Simulation summary

PbSi4C (Imm2, No. 44), under uniaxial strain of -2.4% in the [010] direction
functional: r²SCAN
volume: 19.0 Å³/atom

Al3P2As (Imm2), +1.5% biaxial strain in the (100) plane
functional: mBEEF
volume: 21.6 Å³/atom